Ti₄AlC₂Bi in P6̄m2, #187 / r2SCAN / interband contribution to ε_2 at 3 eV: 14 / interband contribution to ε_2 at 5 eV: 11
Ga₂In₂Mg₃ in C2/m, #12 / r2SCAN / principal EFG component V_zz at the In site: -8.34 ×10²¹ V/m² / In-site field-gradient asymmetry parameter: 0.26 / abs(C_Q) for In: 156 MHz / max. NQR freq. (In): 25.8 MHz / principal EFG component V_zz at the Ga site: 4.28 ×10²¹ V/m² / Ga-site field-gradient asymmetry parameter: 0.78
RuAs₃ in P1̄, #2 / r2SCAN shifted to the HSE06 gap / RI at 589 nm (vibration direction 11° from a): 4.77 / refractive index at 589 nm nearly normal to the ac plane: 4.98 / n(589 nm) at 14° from c: 5.18
NiCo₂Cr in P4/mmm, #123 / r2SCAN / Cr atomic magnetic moment μ(Cr): 2.75 Bohr magnetons / Co atomic magnetic moment μ(Co): -1.48 Bohr magnetons / Ni atomic magnetic moment μ(Ni): -0.14 Bohr magnetons
Al₃V₄Hf₂C₃ in C2/c, #15 / r2SCAN / Drude plasma frequency: 2.12 eV / √⟨v_F²⟩: 2.15 ×10⁵ m/s / ρλ: 25.8 ×10⁻¹⁶ Ω m² / minimum plasma frequency: 1.72 eV / largest principal value of ω_p: 2.48 eV / ρ × λ (best axis): 19.8 ×10⁻¹⁶ Ω m²
VK₃O₃Se in R3c, #161 / r2SCAN shifted to the HSE06 gap / RI (long-wavelength limit): 1.82 / optical dielectric constant: 3.29 / real part of the complex refractive index at 589 nm: 1.87 / long-wavelength Δn: 0.080 / double refraction for 589 nm light: 0.119 / Abbe value: 19
K₂SmMoO₈P in Ibca, #73 / HSE06 (remark: 4f levels left out) / calculated smallest direct band-gap energy E_g,dir: 5.56 eV
Be (beryllium) in P6₃/mmc, #194 / r2SCAN / formation enthalpy: 0.00 eV/atom
Sn₂Ag₂MgSr in P3̄m1, #164 / r2SCAN / ratio of absorption cross-section to particle volume for a small sphere suspended in water at wavelengths of 400 to 700 nm: 15 μm²/μm³ / ratio of absorption cross-section to particle volume for a small sphere suspended in water at wavelengths of 700 to 1350 nm: 11 μm²/μm³
UKCsCl₆ in P3̄1c, #163 / r2SCAN+U / abs(C_Q) for K: 1.18 MHz / max. NQR freq. (K): 0.588 MHz / principal EFG component V_zz at the Cl site: 4.07 ×10²¹ V/m² / Cl-site field-gradient asymmetry parameter: 0.23 / abs(C_Q) for Cl: 8.04 MHz / max. NQR freq. (Cl): 4.06 MHz
AuSc₂Y in Immm, #71 / r2SCAN (remark: metallic, and in good metals electrons carry most of the heat) / bulk/shear modulus ratio: 1.67 / P-wave velocity V_P: 4.31 km/s / transverse sound velocity: 2.49 km/s / mean sound velocity v_m: 2.76 km/s / Θ_D: 284 K / theoretical minimum κ_L: 0.62 W/mK
Cu6WSiS8 in P63mc / r2SCAN + SOC / magnitude of the valence-band spin splitting: 0.00 meV / valence-band spin-splitting constant: 0.09 eV Å / CB spin splitting: 36 meV
Nb₄Zr₂C₃P₃ in C2/c, #15 / r2SCAN / occupation n_4d per Zr atom: 3.0 / occupation n_4d per Nb atom: 4.1 / occupation n_2p per C atom: 3.2 / E_F-referenced center of mass of the occupied C 2p partial DOS: -4.17 eV / occupation n_3p per P atom: 3.7 / E_F-referenced center of mass of the occupied P 3p partial DOS: -3.81 eV
Cs3AgMg2Cl8 in P-3m1 / r2SCAN+rVV10 / formation enthalpy: -2.05 eV/atom
Nb2CuP in P21/m / r2SCAN / minimum Cu–P interatomic distance: 2.25 Å / minimum Nb–P interatomic distance: 2.58 Å
PaMnNaSe₄ in Imma, #74 / r2SCAN+rVV10 / average volume per atom: 26.1 Å³ per atom